Calculated properties

AM05 gives a (101)-oriented surface of Cu4Pt5Mo in P4/mmm (8.2 Å film) (remark: doubtful: it includes the strain energy of another functional's geometry) a surface formation energy of 2.50 J/m2. r2SCAN gives Pt substituting for Co in CoNi3Ge2Si2 in Amm2 (1 in 4) a density of states N(E) averaged over approximately E_F ± 0.4 eV of 0.208 states/eV per atom. optB88-vdW predicts that Pd2MgSb in Fm-3m has a density of states N(E) averaged over approximately E_F ± 0.4 eV of 0.319 states/eV per atom. PBEsol gives a (110) film of ScRbCs2F6 (about 13 Å thick (on the ordered crystal's own axes), with Br for the outermost F) an electron affinity χ of 2.52 eV. HSE06+D3 gives Sn3Zr2S7Se3 in Cm a theoretical electronic band gap of 1.59 eV. r2SCAN predicts that MoZrN2 in R-3 has a density of states N(E) averaged over approximately E_F ± 0.4 eV of 0.290 states/eV per atom. r2SCAN+rVV10 gives KGeTe3 in P-1 a V/N of 35.5 Å³ per atom. PET-OMat-S (machine-learned potential) predicts that Ni substituting for Co in LaIrCoSi2 in I-4m2 (1 in 5) has an energy of substitution of 0.10 eV. PBEsol predicts that a (010)-oriented surface of Zn5VHf6 in Cmmm (20.8 Å film) has a surface formation energy of 1.80 J/m2. HSE06 gives a (110)-oriented surface of SnBeSb2 in I-42d (14.9 Å film) an ionization potential (IP) of 4.85 eV. mTASK predicts that K2TlBr3 in Immm has an electron effective mass m* of 0.56 m0. rVV10 gives HfP2O6F2 in P-3m1 (remark: without LO-TO splitting) a highest phonon wavenumber at q = 0 (without LO–TO splitting) of 1108 cm⁻¹.